First-principles data

r2SCAN+rVV10 gives rhombohedral Sr2NAt [R-3m] a N quadrupolar coupling magnitude of 0.475 MHz, a highest NQR transition frequency for N of 0.356 MHz, an EFG Vzz (At) of 45.2 ×10²¹ V/m² and an At-site field-gradient asymmetry parameter of 0.00. r2SCAN gives trigonal Ga2ZnPt2Sc [P-3m1] a Zn quadrupolar coupling magnitude of 3.46 MHz, a highest NQR transition frequency for Zn of 1.04 MHz, an EFG Vzz (Ga) of 11.1 ×10²¹ V/m², a Ga-site field-gradient asymmetry parameter of 0.00, a Ga quadrupolar coupling magnitude of 46.1 MHz and a highest NQR transition frequency for Ga of 23.0 MHz. r2SCAN+rVV10 gives CsBiSnTe3 [P21/m] a Bi quadrupolar coupling magnitude of 27.6 MHz, a highest NQR transition frequency for Bi of 4.58 MHz, an EFG Vzz (Sn) of -11.1 ×10²¹ V/m² and a Sn-site field-gradient asymmetry parameter of 0.16. r2SCAN+U gives monoclinic TaMnCa2O6 [P2_1/c] a Mn quadrupolar coupling magnitude of 49.6 MHz, a highest NQR transition frequency for Mn of 14.9 MHz, an EFG Vzz (Ta) of 14.8 ×10²¹ V/m², a Ta-site field-gradient asymmetry parameter of 0.29, a Ta quadrupolar coupling magnitude of 1137 MHz and a highest NQR transition frequency for Ta of 241 MHz. r2SCAN predicts that tetragonal In2Pt9Ti [P4/mmm] has an In quadrupolar coupling magnitude of 25.8 MHz and a highest NQR transition frequency for In of 4.30 MHz. r2SCAN+rVV10 predicts that monoclinic Ag2Na2KBr5 [C2/m] has a Na quadrupolar coupling magnitude of 0.256 MHz, a highest NQR transition frequency for Na of 0.143 MHz, an EFG Vzz (Ag) of 3.16 ×10²¹ V/m² and an Ag-site field-gradient asymmetry parameter of 0.36. r2SCAN gives tetragonal Ir3NiCa2Ge4 [P-4m2] a Ni quadrupolar coupling magnitude of 8.35 MHz and a highest NQR transition frequency for Ni of 4.18 MHz. r2SCAN predicts that rhombohedral AlPd4MgSc2 [R-3m] has a Mg quadrupolar coupling magnitude of 0.611 MHz, a highest NQR transition frequency for Mg of 0.183 MHz, an EFG Vzz (Al) of -0.15 ×10²¹ V/m², an Al-site field-gradient asymmetry parameter of 0.00, an Al quadrupolar coupling magnitude of 0.530 MHz and a highest NQR transition frequency for Al of 0.159 MHz. r2SCAN gives orthorhombic PtPd2Zr [Cmcm] a Pd quadrupolar coupling magnitude of 123 MHz and a highest NQR transition frequency for Pd of 36.6 MHz. r2SCAN predicts that orthorhombic Ni10ZrLa [Pmmm] has a Zr quadrupolar coupling magnitude of 39.6 MHz and a highest NQR transition frequency for Zr of 11.8 MHz. r2SCAN predicts that La5CoGe2 [Pbam] has a Ge quadrupolar coupling magnitude of 15.6 MHz and a highest NQR transition frequency for Ge of 2.42 MHz. r2SCAN predicts that hexagonal AlIr3Hf2 [P6_3/mmc] has an Al quadrupolar coupling magnitude of 10.1 MHz and a highest NQR transition frequency for Al of 3.04 MHz. r2SCAN predicts that orthorhombic AlGa2Cu2Sr [Cmcm] has a Cu quadrupolar coupling magnitude of 9.96 MHz, a highest NQR transition frequency for Cu of 5.31 MHz, an EFG Vzz (Ga) of -6.77 ×10²¹ V/m², a Ga-site field-gradient asymmetry parameter of 0.58, a Ga quadrupolar coupling magnitude of 28.0 MHz and a highest NQR transition frequency for Ga of 14.8 MHz. r2SCAN gives GdBi2O4Cl [P4/mmm] a Bi quadrupolar coupling magnitude of 245 MHz, a highest NQR transition frequency for Bi of 40.8 MHz, an EFG Vzz (O) of 6.80 ×10²¹ V/m², an O-site field-gradient asymmetry parameter of 0.93, an O quadrupolar coupling magnitude of 4.21 MHz and a highest NQR transition frequency for O of 1.13 MHz. r2SCAN gives Mg2Pt3Al [P-3m1] an Al quadrupolar coupling magnitude of 0.737 MHz and a highest NQR transition frequency for Al of 0.221 MHz. r2SCAN gives orthorhombic CuBaAs2 [Cmcm] a Cu quadrupolar coupling magnitude of 3.21 MHz and a highest NQR transition frequency for Cu of 1.65 MHz.